Q: What does rSCAN give for tetragonal Pt4S3O (#121) (remark: doubtful: it includes the strain energy of another functional's geometry)?
A: The energy of mixing ΔE_mix (reference states: PtS and PtO, both in space group P42/mmc) is 17.91 meV/atom.